Simulation summary

crystal	symmetry	case	theory	remark	E_f [eV]
Sc3AlN	Pm-3m	neutral Al-on-N antisite, 40-atom cell, from the pure elements	rVV10	doubtful: it includes the strain energy of another functional's geometry	10.10
GeSiO4	#7	neutral Si-on-Ge antisite, 24 atoms per supercell, pure elements as reference	DFT (PBE)	-	-3.56
Pb2AlNbO6	#123	neutral vacancy on the O sublattice (next to 1 Al and 1 Nb), 30 atoms per supercell, pure elements as reference	SevenNet-l3i5 (machine-learned potential)	-	4.41
L10 PtPd	P4/mmm	neutral Pt vacancy, under -0.75% of biaxial strain in the (001) plane, 32-atom cell, Pt-rich	PET-OMAD-S (machine-learned potential)	-	1.49
zirconium(IV) telluride (ZrTe2)	#164	neutral O interstitial defect, in the tellurium-rich limit, using a cell of 27 atoms	SevenNet-l3i5 (machine-learned potential)	doubtful: it includes the strain energy of another functional's geometry	-1.67
fcc copper	-	neutral H interstitial defect, 27 atoms per supercell, pure elements as reference	DFT (PBEsol)	-	0.33
Sr2MgReO6	#225	neutral vacancy on the Mg sublattice, 40 atoms per supercell, pure elements as reference	MACE-MPA-0 (machine-learned potential)	-	3.92
sodium bromide (NaBr)	#166	neutral Na interstitial, 32-atom supercell at +1.5% equibiaxial strain parallel to (111), Br-rich growth conditions	DFT (r2SCAN)	doubtful: it includes the strain energy of another functional's geometry	5.88
Zn2SSe	P3m1	neutral Zn vacancy (next to 1 S and 3 Se), 36-atom cell, from the pure elements	PBE+D3(BJ)	doubtful: it includes the strain energy of another functional's geometry	2.81
InGa3Sb4	#115	neutral Sb-on-Ga antisite (site 1 of 2), 32 atoms per supercell, pure elements as reference	DFT (PBEsol)	-	1.56
WMo3S6Se2	#187	neutral W-on-Mo antisite (site 1 of 2), 36 atoms per supercell, pure elements as reference	PBE+D3(BJ)	-	0.16
Mo3Re	#123	neutral vacancy on the Mo sublattice (next to 4 Mo and 4 Re), in the rhenium-rich limit, using a cell of 32 atoms	PET-OMAD-S (machine-learned potential)	-	2.46